1. O-precovered Mo(110) (10.7 O per nm²) with adsorbed HCO, slab cell with a surface area of 1.12 nm²: r2SCAN+rVV10//rev-vdW-DF2 (remark: the same calculation in rev-vdW-DF2 missed its lab check on clean surfaces; the layer has a lower arrangement that the search missed) formation energy (against CH4(g), H2O(g) and H2(g)) 0.68 eV, change in adsorption energy from the clean surface (positive if weaker) 0.43 eV
2. a-InGaZnO4 + 1 H2O (incorporated molecularly or as 2 OH), at a site beside a void where it rests at charge 0 as two hydroxyls, with O bonded to Ga at 1.83 Å, Zn at 1.92 Å, and O bonded to Ga at 1.91 Å, In at 2.11 Å, Fermi level at the conduction band minimum, against water vapour: DD-PBE0 (remark: a learned potential made the glass; not checked against measurements, and a related check on crystals missed; without dispersion; one site in one model; includes a lasting rearrangement of the glass) formation energy (charge 0) -1.40 eV